Simulation summary

Mg₄RhPdSi₂ (P-6m2) | DFT-r2SCAN | number of 4d electrons per rhodium atom in filled states: 8.7 | centre of gravity of the occupied Rh 4d states with respect to the Fermi energy: -3.09 eV | number of 4d electrons per palladium atom in filled states: 9.4 | centre of gravity of the occupied Pd 4d states with respect to the Fermi energy: -4.45 eV | number of 3p electrons per silicon atom in filled states: 3.6 | centre of gravity of the occupied Si 3p states with respect to the Fermi energy: -3.47 eV
Cu₂BCl₆ (Ibam) | r2SCAN+U+rVV10 | number of 3d electrons per copper atom in filled states: 9.6 | centre of gravity of the occupied Cu 3d states with respect to the Fermi energy: -2.54 eV | number of 2p electrons per boron atom in filled states: 2.1 | number of 3p electrons per chlorine atom in filled states: 5.3 | centre of gravity of the occupied Cl 3p states with respect to the Fermi energy: -3.05 eV
BaMo(AsO₄)₂ (P-3) | r2SCAN+U | number of 4p electrons per arsenic atom in filled states: 1.2 | occupied As 4p band centre relative to the VBM: -5.57 eV | number of 2p electrons per oxygen atom in filled states: 5.0 | occupied O 2p band centre relative to the VBM: -3.33 eV
C₆H₁₀S (C2/c) | r2SCAN+rVV10 | number of 2p electrons per carbon atom in filled states: 3.2 | occupied C 2p band centre relative to the VBM: -4.89 eV | number of 1s electrons per hydrogen atom in filled states: 0.7 | occupied H 1s band centre relative to the VBM: -5.48 eV | number of 3p electrons per sulfur atom in filled states: 4.2 | occupied S 3p band centre relative to the VBM: -2.18 eV
Mn4InSnC2 (P-6m2) | DFT-r2SCAN | number of 3d electrons per manganese atom in filled states: 5.6 | centre of gravity of the occupied Mn 3d states with respect to the Fermi energy: -2.98 eV | number of 5s electrons per indium atom in filled states: 1.1 | centre of gravity of the occupied In 5s states with respect to the Fermi energy: -6.32 eV | number of 5p electrons per indium atom in filled states: 2.3 | centre of gravity of the occupied In 5p states with respect to the Fermi energy: -3.97 eV
La₃Ni₃Ru (C2/m) | DFT-r2SCAN | number of 5d electrons per lanthanum atom in filled states: 2.2 | centre of gravity of the occupied La 5d states with respect to the Fermi energy: -2.12 eV | number of 4f electrons per lanthanum atom in filled states: 0.2 | centre of gravity of the occupied La 4f states with respect to the Fermi energy: -1.61 eV | number of 3d electrons per nickel atom in filled states: 8.8 | centre of gravity of the occupied Ni 3d states with respect to the Fermi energy: -1.89 eV
In(SH)S (Pmn2₁) | DFT-r2SCAN | number of 5s electrons per indium atom in filled states: 0.9 | occupied In 5s band centre relative to the VBM: -5.88 eV | number of 5p electrons per indium atom in filled states: 1.5 | number of 1s electrons per hydrogen atom in filled states: 0.6 | occupied H 1s band centre relative to the VBM: -5.07 eV | number of 3p electrons per sulfur atom in filled states: 4.6
SrRhBi2 (Cmcm) | r2SCAN+rVV10 | number of 4d electrons per rhodium atom in filled states: 8.6 | centre of gravity of the occupied Rh 4d states with respect to the Fermi energy: -2.26 eV | number of 6s electrons per bismuth atom in filled states: 1.8 | centre of gravity of the occupied Bi 6s states with respect to the Fermi energy: -11.21 eV | number of 6p electrons per bismuth atom in filled states: 3.6 | centre of gravity of the occupied Bi 6p states with respect to the Fermi energy: -2.96 eV
La₈CuSn₂ (C2/m) | DFT-r2SCAN | number of 5s electrons per tin atom in filled states: 1.3 | centre of gravity of the occupied Sn 5s states with respect to the Fermi energy: -7.21 eV | number of 5p electrons per tin atom in filled states: 2.8 | centre of gravity of the occupied Sn 5p states with respect to the Fermi energy: -1.99 eV
La₂Fe₂O₇ (Fd-3m) | r2SCAN+U | number of 2p electrons per oxygen atom in filled states: 4.8 | centre of gravity of the occupied O 2p states with respect to the Fermi energy: -2.44 eV
Eu2B5O9Br (Pnn2) | DFT-r2SCAN | number of 2p electrons per oxygen atom in filled states: 4.5 | occupied O 2p band centre relative to the VBM: -7.13 eV | number of 4p electrons per bromine atom in filled states: 5.3 | occupied Br 4p band centre relative to the VBM: -5.70 eV
La₃PtSn₃ (C2/m) | DFT-r2SCAN | number of 5d electrons per lanthanum atom in filled states: 2.1 | centre of gravity of the occupied La 5d states with respect to the Fermi energy: -2.00 eV | number of 4f electrons per lanthanum atom in filled states: 0.1 | centre of gravity of the occupied La 4f states with respect to the Fermi energy: -1.60 eV | number of 5d electrons per platinum atom in filled states: 9.0 | centre of gravity of the occupied Pt 5d states with respect to the Fermi energy: -3.30 eV
Ga₂Se₂S (Cc) | DFT-r2SCAN | number of 4s electrons per gallium atom in filled states: 1.0 | occupied Ga 4s band centre relative to the VBM: -7.18 eV | number of 4p electrons per gallium atom in filled states: 1.7 | number of 4p electrons per selenium atom in filled states: 4.4 | occupied Se 4p band centre relative to the VBM: -2.66 eV | number of 3p electrons per sulfur atom in filled states: 4.6
ScMg3Pt3 (Cmmm) | DFT-r2SCAN | number of 3d electrons per scandium atom in filled states: 1.9 | centre of gravity of the occupied Sc 3d states with respect to the Fermi energy: -2.78 eV | number of 5d electrons per platinum atom in filled states: 9.3 | centre of gravity of the occupied Pt 5d states with respect to the Fermi energy: -3.63 eV
Sc₃Cu₂Ga (P4/mmm) | DFT-r2SCAN | number of 3d electrons per scandium atom in filled states: 1.9 | centre of gravity of the occupied Sc 3d states with respect to the Fermi energy: -1.92 eV | number of 3d electrons per copper atom in filled states: 9.7 | centre of gravity of the occupied Cu 3d states with respect to the Fermi energy: -3.37 eV | number of 4s electrons per gallium atom in filled states: 1.2 | centre of gravity of the occupied Ga 4s states with respect to the Fermi energy: -6.59 eV
ScNiB₃ (Cmcm) | DFT-r2SCAN | number of 3d electrons per scandium atom in filled states: 1.9 | centre of gravity of the occupied Sc 3d states with respect to the Fermi energy: -3.21 eV | number of 3d electrons per nickel atom in filled states: 8.7 | centre of gravity of the occupied Ni 3d states with respect to the Fermi energy: -2.70 eV | number of 2p electrons per boron atom in filled states: 2.6 | centre of gravity of the occupied B 2p states with respect to the Fermi energy: -4.40 eV
C16H14CuI2N2O5 (P-1) | r2SCAN+rVV10 | number of 2p electrons per nitrogen atom in filled states: 3.6 | occupied N 2p band centre relative to the VBM: -5.23 eV | number of 1s electrons per hydrogen atom in filled states: 0.6 | occupied H 1s band centre relative to the VBM: -6.13 eV | number of 3d electrons per copper atom in filled states: 9.3 | occupied Cu 3d band centre relative to the VBM: -1.89 eV
Cs₄Rb₃AgCl₈ (C2/m) | r2SCAN+rVV10 | number of 3p electrons per chlorine atom in filled states: 5.8 | occupied Cl 3p band centre relative to the VBM: -1.50 eV
Sc₈Si₃Te₄S (R-3m) | DFT-r2SCAN | number of 3d electrons per scandium atom in filled states: 1.8 | centre of gravity of the occupied Sc 3d states with respect to the Fermi energy: -2.60 eV | number of 3p electrons per silicon atom in filled states: 3.4 | centre of gravity of the occupied Si 3p states with respect to the Fermi energy: -2.06 eV | number of 5s electrons per tellurium atom in filled states: 1.7 | centre of gravity of the occupied Te 5s states with respect to the Fermi energy: -12.22 eV
NaGdMgWO₆ (P2₁) | DFT-r2SCAN | number of 2p electrons per oxygen atom in filled states: 5.0 | occupied O 2p band centre relative to the VBM: -2.02 eV
P4ON6 (Pc) | DFT-r2SCAN | number of 3p electrons per phosphorus atom in filled states: 1.4 | occupied P 3p band centre relative to the VBM: -7.10 eV | number of 2p electrons per oxygen atom in filled states: 4.7 | occupied O 2p band centre relative to the VBM: -5.26 eV | number of 2p electrons per nitrogen atom in filled states: 4.3 | occupied N 2p band centre relative to the VBM: -3.77 eV
Ti₄Ni₁₅Pd (P4/mmm) | DFT-r2SCAN | number of 3d electrons per titanium atom in filled states: 3.0 | centre of gravity of the occupied Ti 3d states with respect to the Fermi energy: -2.89 eV | number of 3d electrons per nickel atom in filled states: 8.8 | centre of gravity of the occupied Ni 3d states with respect to the Fermi energy: -2.17 eV | number of 4d electrons per palladium atom in filled states: 9.4 | centre of gravity of the occupied Pd 4d states with respect to the Fermi energy: -3.37 eV
V3Co4B7 (Cmcm) | DFT-r2SCAN | number of 3d electrons per vanadium atom in filled states: 3.9 | centre of gravity of the occupied V 3d states with respect to the Fermi energy: -2.67 eV | number of 3d electrons per cobalt atom in filled states: 7.8 | centre of gravity of the occupied Co 3d states with respect to the Fermi energy: -2.76 eV | number of 2p electrons per boron atom in filled states: 2.7 | centre of gravity of the occupied B 2p states with respect to the Fermi energy: -5.33 eV
La2Pt3InAl4 (P-4m2) | DFT-r2SCAN | number of 5s electrons per indium atom in filled states: 1.0 | centre of gravity of the occupied In 5s states with respect to the Fermi energy: -6.51 eV | number of 5p electrons per indium atom in filled states: 2.2 | centre of gravity of the occupied In 5p states with respect to the Fermi energy: -3.32 eV | number of 3p electrons per aluminum atom in filled states: 2.1 | centre of gravity of the occupied Al 3p states with respect to the Fermi energy: -3.04 eV